Simulation summary

At the r²SCAN+rVV10 on r²SCAN geometries level, an extra Ru atom in amorphous HfO2 (charge 0, mean over cells) (remark: not checked against measurements; a learned potential made the glass; a lower path may be missing) shows a barrier to migrate 10 Å from its lowest site of 3.18 eV.
At the harmonic transition-state theory on rev-vdW-DF2 level, the reaction CCCHCHCC* → CHCHCC* + C2* on Mo(321) (remark: this method missed its lab check on barriers) shows a log10 of the forward rate constant in s⁻¹ (200 °C) of 4.2, a log10 of the forward rate constant in s⁻¹ (300 °C) of 5.8, a log10 of the forward rate constant in s⁻¹ (400 °C) of 6.9 and a log10 of the backward rate constant in s⁻¹ (300 °C, per site at unit coverages) of 1.0.
At the RPBE//r²SCAN+rVV10 level, the reaction Si2H6(g) → Si2H5* + H* (dissociative adsorption) at the two atoms of one dimer (bare Si and bare Si) on clean Si(001)-(2×1) with one Sb atom in the nearest equivalent top-layer site not bonded to the reaction site (surface cell area 2.36 nm²) (remark: not checked against measurements) shows an adsorption energy before reaction (negative if bound) of 0.10 eV and a reaction energy (from the separated reactants to the product) of -1.67 eV.
At the r²SCAN+rVV10 level, Sr-site-substituted SrTiO$_{3}$ in the perovskite structure (1 Ba per 4 f.u.) ((001) film at +3% biaxial strain, space group Pmm2, pseudocubic axes a ≤ b) (remark: not checked against measurements; for one orientation of the dopants; its symmetry isn't settled; from finite fields, so perhaps 2-3% low) shows an optical permittivity along a of 4.93, an optical permittivity along b of 4.93 and an optical permittivity along c of 5.34.